DFT results

Crystal	Space group	System	Theory	Result
AuCuSn8	C222	-1% uniaxial strain along [100]	GGA-PBEsol	lattice constant a 6.373 Å
Co$_2$Fe$_3$	C2/m, No. 12	-	GGA-PBE	lattice constant a 8.987 Å; lattice constant b 2.830 Å; lattice constant c 6.348 Å; density 8.257 g/cm³; mean distance to the nearest neighbour 2.451 Å; β of the conventional cell 134.7 °